Computed values

| Formula | Functional | Remark | Solute segregation energy from the preferred site in bulk iridium (negative for binding) [eV] |
|---|---|---|---|
| diffusion of Pt along the Σ11 (113)[1-10] symmetric tilt GB in fcc Ir | RPBE | the same calculation in r2SCAN missed its lab check | -0.17 |